{"compound": "skutterudite iridium triantimonide", "system": "[111] axis strained uniaxially by -0.8%", "method": "r2SCAN meta-GGA", "lowest q = 0 optical phonon frequency ν_opt (minus sign if imaginary) [cm⁻¹]": 85.41}
{"compound": "diarsenic triselenide", "system": "ultrathin sheet, +1.6% uniaxial strain along the shortest lattice vector", "method": "DFT (PBEsol)", "lowest q = 0 optical phonon frequency ν_opt (minus sign if imaginary) [cm⁻¹]": 22.54}
{"compound": "Li5Sb", "space_group": "R32", "method": "DFT (PBE)", "lowest q = 0 optical phonon frequency ν_opt (minus sign if imaginary) [cm⁻¹]": 118.5}
{"compound": "B2 LaMg", "space_group": "Pm-3m", "system": "(110) plane strained biaxially by +1%", "method": "PET-OMAD-S (machine-learned potential)", "lowest q = 0 optical phonon frequency ν_opt (minus sign if imaginary) [cm⁻¹]": 183.4}
{"compound": "rubidium fluoroborate", "space_group": "Cmcm", "method": "r2SCAN meta-GGA", "lowest q = 0 optical phonon frequency ν_opt (minus sign if imaginary) [cm⁻¹]": 11.25, "average ε∞": 1.687, "mean long-wavelength refractive index": 1.299, "lab value": "RbBF4 (Pnma): refractive index 1.333 (at 589 nm)"}
{"compound": "InAlO3", "space_group": "Pm-3m", "method": "SevenNet-l3i5 (machine-learned potential)", "lowest q = 0 optical phonon frequency ν_opt (minus sign if imaginary) [cm⁻¹]": -181.2}
{"compound": "MnBi2Se4", "system": "ultrathin sheet", "method": "PET-OMat-S (machine-learned potential)", "lowest q = 0 optical phonon frequency ν_opt (minus sign if imaginary) [cm⁻¹]": 25.54}
{"compound": "Hf2Zr3N5", "space_group": "R-3m", "method": "DFT (PBE)", "lowest q = 0 optical phonon frequency ν_opt (minus sign if imaginary) [cm⁻¹]": 91.25}
{"compound": "ordered Mg0.5Zn0.5Se", "space_group": "R-3m", "method": "DFT (PBE)", "lowest q = 0 optical phonon frequency ν_opt (minus sign if imaginary) [cm⁻¹]": 38.46}
{"compound": "MgZn2O3", "space_group": "P-3m1", "method": "DFT (PBE)", "lowest q = 0 optical phonon frequency ν_opt (minus sign if imaginary) [cm⁻¹]": 108.7, "average ε∞": 4.522}
{"compound": "YHfFe2Co2", "space_group": "Imm2", "method": "MACE-MPA-0 (machine-learned potential)", "lowest q = 0 optical phonon frequency ν_opt (minus sign if imaginary) [cm⁻¹]": 102.6}
{"compound": "Sc2YAlO6", "space_group": "Cm", "method": "MACE-MPA-0 (machine-learned potential)", "lowest q = 0 optical phonon frequency ν_opt (minus sign if imaginary) [cm⁻¹]": 102.6}
{"compound": "Nb3Mo5N8", "space_group": "Cm", "method": "PET-MAD-S 1.6 (machine-learned potential)", "lowest q = 0 optical phonon frequency ν_opt (minus sign if imaginary) [cm⁻¹]": -120.8}
{"compound": "Mn2FeCo", "space_group": "Pmmm", "method": "MEAM (force field)", "remark": "doubtful: it relaxed to a cell whose proportions differ from the given one's by over 8%", "lowest q = 0 optical phonon frequency ν_opt (minus sign if imaginary) [cm⁻¹]": 84.70}
{"compound": "zirconium chloronitride", "system": "ultrathin sheet, +2.4% equibiaxial in-plane strain", "method": "WC", "lowest q = 0 optical phonon frequency ν_opt (minus sign if imaginary) [cm⁻¹]": 70.30}
{"compound": "PbGe11", "space_group": "P3m1", "method": "PET-MAD-S 1.6 (machine-learned potential)", "lowest q = 0 optical phonon frequency ν_opt (minus sign if imaginary) [cm⁻¹]": 26.75}
{"compound": "lithium indate", "space_group": "I4_1/amd", "system": "under an applied pressure of 5 GPa", "method": "DFT (PBEsol)", "lowest q = 0 optical phonon frequency ν_opt (minus sign if imaginary) [cm⁻¹]": 143.1, "average ε∞": 4.388, "mean long-wavelength refractive index": 2.095, "birefringence Δn (ne − no)": -0.028}
{"compound": "ordered TiSi0.75Ge0.25", "space_group": "P2/m", "method": "DFT (PBEsol)", "lowest q = 0 optical phonon frequency ν_opt (minus sign if imaginary) [cm⁻¹]": 95.52}
{"compound": "Ta3W5", "space_group": "Pmmm", "method": "DFT-LDA", "lowest q = 0 optical phonon frequency ν_opt (minus sign if imaginary) [cm⁻¹]": 91.08}
{"compound": "CaSrTa2O6", "space_group": "P4/mmm", "method": "DFT (PBEsol)", "lowest q = 0 optical phonon frequency ν_opt (minus sign if imaginary) [cm⁻¹]": -81.58}
{"compound": "Hf2TiC3", "space_group": "I4/mmm", "method": "PET-OMat-S (machine-learned potential)", "lowest q = 0 optical phonon frequency ν_opt (minus sign if imaginary) [cm⁻¹]": 128.8}
{"compound": "Sr4As2O", "space_group": "I4/mmm", "system": "[110] axis strained uniaxially by +3%", "method": "DFT (PBEsol)", "lowest q = 0 optical phonon frequency ν_opt (minus sign if imaginary) [cm⁻¹]": 41.45}
{"compound": "ordered In0.5Ga0.5Se", "space_group": "R3m", "method": "PET-OMat-S+D3(BJ) (machine-learned potential)", "lowest q = 0 optical phonon frequency ν_opt (minus sign if imaginary) [cm⁻¹]": 41.57}
{"compound": "hcp cobalt metal", "space_group": "P6_3/mmc", "method": "DFT (PBE)", "lowest q = 0 optical phonon frequency ν_opt (minus sign if imaginary) [cm⁻¹]": 148.6}